Simulation summary

Compound; Symmetry; System; Theory; Theoretical smallest direct gap [eV]
MgHgZnS3; No. 156; (0001)-plane biaxial strain: -0.8%; r²SCAN+D3(BJ); 1.421